{"compound": "LiBaAs", "space_group": "P4/nmm, No. 129", "method": "SevenNet-l3i5 (machine-learned potential)", "remark": "without LO-TO splitting", "highest optical phonon frequency at Γ [cm⁻¹]": 273}
{"compound": "BaHfV₂O₈", "space_group": "P-3m1, No. 164", "method": "HSE06+BSE", "binding energy Eb of the lowest-energy direct exciton [eV]": 1.630, "optical gap (lowest bright exciton) [eV]": 3.201, "index of refraction n at a wavelength of 589 nm accounting for electron-hole attraction": 1.981}
{"compound": "ZrNbGaC", "space_group": "P-6m2", "method": "DFT-HSE06", "volume [Å^3/atom]": 15.4}
{"compound": "KNaAl2Si2", "space_group": "P4mm", "method": "PET-OMat-S (machine-learned potential)", "GH [GPa]": 11.37, "E_VRH [GPa]": 29.94, "C11 [GPa]": 72.87, "C12 [GPa]": 26.04, "C13 [GPa]": 15.07, "C33 [GPa]": 25.41}